Computed values

1. ordered GaSe₀.₈₇₅S₀.₁₂₅ (space group P3m1), biaxial ε∥ = -3.6%, (0001) plane: PBE+D3(BJ) (remark: doubtful) strain energy 24.84 meV atom⁻¹
2. Cd₂ZnS₂Se (space group I4̄m2), biaxial ε∥ = +1%, (001) plane: PBE0@PBE calculated direct band gap 2.735 eV
3. NbMoS2Se2 (space group P3m1), -3.6% biaxial strain in the (0001) plane, other dimensions held: PBE+D3(BJ) electronic density of states near the Fermi level (within about 0.2 eV) 0.479 states/eV per atom, strain energy 39.40 meV atom⁻¹, avg. in-plane stress (+ = tension) -9.566 GPa
4. Ge₃S₂Se (space group P3̄m1): LDA compression modulus 74 GPa